SCAN run on Nb1 O5 V1 (P4/n, tetragonal), interstitial Cu finished: M_tot(host cell + one Cu atom) − M_tot(host cell) = 1 μ_B
HSE06 run on ordered Ga0.8Al0.2N (P-4m2, tetragonal) finished: theoretical energy band gap = 3.13 eV; vs observed: Ga0.8Al0.2N (alloy, P63mc): optical gap = 3.88 eV (film, 298 K, n-type, on sapphire, transmission cut-off near 320 nm, optical transmission)